Ti₅TaC₄Si₂ (P3m1) | SCAN | density of states within about 0.4 eV of the Fermi energy: 0.291 states/eV per atom
Ag₂SrS₂ (I4₁/amd), under uniaxial strain of -2% in the [110] direction | r²SCAN | calculated bandgap: 2.37 eV